| Crystal | Space group | Functional | Shear modulus [GPa] | Young's modulus [GPa] |
|---|---|---|---|---|
| Hf2Zr4Fe9Co3 | P-3m1 | r2SCAN meta-GGA | 78 | 200 |